First-principles data

formula, space group, theory, calculated excess of the least direct gap over the band gap by DD-RSH-CAM [eV]
SnBi₁₂O₂₀, #197, DD-RSH-CAM with spin-orbit coupling, 0.26
Ti₃Zn₄Ge₃O₁₆, #155, DD-RSH-CAM with spin-orbit coupling, 0.03